According to DFT-r2SCAN, an O atom (bonded to 1 In and 2 Zn; 3.02 Å from the defect) at interstitial H (charge -1; as H on metal; nearest metals In at 1.8 Å, In at 2.1 Å, In at 2.4 Å, Zn at 3.0 Å and Zn at 3.1 Å) in amorphous In-Zn oxide (In:Zn = 2:1) (remark: not checked against measurements; a learned potential made the glass; usually not the lowest form at this charge; without the cell's charged background, about 0.2 eV higher per unit of positive charge; with the core hole its sign may differ) has an O 1s binding energy shift in the initial-state approximation, relative to the O mean in the pristine film of -0.18 eV and an initial-state O 1s core-level binding energy shift relative to the same atom in the defect-free structure of 0.01 eV.
According to r²SCAN ΔSCF on r²SCAN+rVV10 geometries, a surface O atom (bonded to 2 Hf, and to Si of the adsorbate; 2.3 Å below the adsorbate-free surface's top heavy atom) beside reacted SiCl4 (split into Cl3Si (on O) and Cl (on Hf)) on amorphous HfO2 with a surface fluorine density of 6.7 nm⁻² (surface concentration Γ = 0.84 nm⁻²) (remark: its lab check passed, but had no case like this; one small patch, and a learned potential made the glass; the surface is metastable, as it has a lower form; other products may be lower) has a binding energy Eb of the oxygen 1s level with respect to the vacuum level of the surface without adsorbates (calibrated to one measured line) of 537.62 eV, an EB(O 1s) − EB(substrate O 1s) of 1.99 eV, an O 1s CLS in the initial-state approximation, relative to the substrate peak of 1.48 eV and an O 1s core-level shift from the substrate line (final-state part only) of 0.51 eV.
According to r²SCAN ΔSCF, an In atom (with a share of the trapped electrons; neighbours O at 2.14, 2.15, 2.18 and 2.32 Å; nearest metal Ga at 2.68 Å; 4.67 Å from the defect) at an O vacancy holding one H (charge -1; as H on metal; the missing O was bonded to 3 Ga; nearest metals Ga at 2.0 Å, Ga at 2.0 Å, Ga at 2.6 Å, In at 3.2 Å and Ga at 3.3 Å) in amorphous In-Ga mixed oxide with a molar In-to-Ga ratio of 1:2 (remark: not checked against measurements; a learned potential made the glass; metals trap two of the electrons, and in HSE06 such forms are almost never as stable as charge +1; without the cell's charged background, about 0.2 eV higher per unit of positive charge) has an In 3d core-level binding energy shift relative to the In average in the defect-free film of -0.66 eV.
According to RPBE//r²SCAN+rVV10, the reaction N2H4(g) → N2H3* + H* (dissociative adsorption; N2H3 goes to the In atom and H to the N atom) at two bonded surface atoms (bare In and bare N) on clean InN(11-20) surface (in-plane supercell area 1.40 nm²) (remark: not checked against measurements) has an adsorption energy before reaction, E(adsorbed) − E(separated) of -1.05 eV, an energy of reaction, from isolated reactants to product of -0.56 eV and a product energy referenced to the separated reactants, at the energetically preferred site found of -1.19 eV.
According to PBEsol on r²SCAN geometries, vacancy-assisted indium migration in TiTaN2 (space group I4_1/amd, tetragonal) (atomically ordered alloy, impurity substituting for nitrogen and paired with a vacant nitrogen site) (remark: not checked against measurements; activation energies built on it missed their lab check) has an Em along [010] of 2.34 eV, an upper bound on the barrier to 3D long-range migration, Em of 2.42 eV and a highest saddle-point energy for solute jumps, relative to the most stable solute–vacancy pair of 1.32 eV.
At the rev-vdW-DF2 level, the reaction SiN(CH3)2* + H* → HN(CH3)2* + Si* on Si/Ti-terminated Ti5Si3(0001) (remark: this method missed its lab check; the program warned about an electronic state; the saddle is only one stage's, and another may be higher; a much lower path may exist; DFT didn't follow the whole path) shows an activation barrier with respect to the separately adsorbed reactants of 2.37 eV.
According to DFT-HSE06, the (N_O–N_O) defect complex in rutile tin dioxide (charge +1, spin 1/2, about C1 symmetry, nucleus: Sn with 5 O at 2.05 to 2.07 Å and 1 N at 2.23 Å, 3.24 Å from the atom with the most spin) (remark: this charge is never the stable one; the isotropic part lacks core polarization) has a smallest-magnitude ¹¹⁹Sn A-tensor principal component of -636 MHz, an intermediate-magnitude principal value of the ¹¹⁹Sn hyperfine tensor of -639 MHz and an A(¹¹⁹Sn) principal value (largest in magnitude) of -753 MHz.
At the DD-r²SCAN level, the (Ge_Si–H_i) defect complex in β-silicon nitride (net magnetization 0 μB (q = +1), 1 μB (q = 0)) (remark: it has rearranged away from the named sites; one charge is never the lowest (negative U); such values missed their lab check) shows a vertical photoionization energy for electron emission from charge state 0 of 6.06 eV and a vertical photoluminescence energy for hole capture at charge 0 of 0.89 eV.
At the DFT-r2SCAN level, an O atom (bonded to 2 Ga and 2 Zn; to 1 Ga and 2 Zn without the defect; 3.80 Å from the defect) at an O vacancy with one H 3.6 Å away (charge -1; as H on metal; the missing O was bonded to 4 Zn; the metals nearest to the vacant site are Zn at 1.6 Å, In at 1.6 Å, Zn at 1.9 Å, Zn at 3.3 Å and Zn at 3.5 Å) in amorphous In-Ga-Zn-O (In:Ga:Zn = 1:3:6) (remark: such values missed their lab check; a learned potential made the glass; metals trap two of the electrons, and in HSE06 such forms are almost never as stable as charge +1) shows a ¹⁷O quadrupolar coupling constant C_Q of 1.89 MHz and an asymmetry parameter η of the electric field gradient tensor of 0.85.
At the ωB97M-V//ωB97X-D3(BJ) level, the reactant complex of the gas-phase abstraction Sc(N(CH3)2)3 + CH3 → Sc(CH3NCH2)(N(CH3)2)2 + CH4 (doublet) (remark: not checked against measurements) shows a ΔH(298 K) relative to separated reactants of -64.2 kJ mol⁻¹.
At the HSE06 on r²SCAN geometries level, an interstitial La atom in densified a-SiO2 (q = +3 e, Fermi level in mid-gap, arithmetic mean over the global-minimum sites of the cells) (remark: not checked against measurements; the glass is a bond-switching model) shows a solution energy relative to an isolated La atom of -5.19 eV.
At the HSE06 on r²SCAN geometries level, interstitial Ni in amorphous Hf2Si2O5N2 (EF at midgap) (remark: not checked against measurements; a learned potential made the glass) shows a lowest-energy charge state of 1 e.